Simulation summary

Compound & Space group & Case & Functional & Result \\
\hline
Si$_{2}$Th$_{2}$Y & P4/mbm & (110) surface plane & r2SCAN & work function φ 2.98 eV \\
Ca3Ga3TaSi2O14 & P321 & - & r2SCAN & shear modulus G 41 GPa; modulus of elasticity in tension 110 GPa \\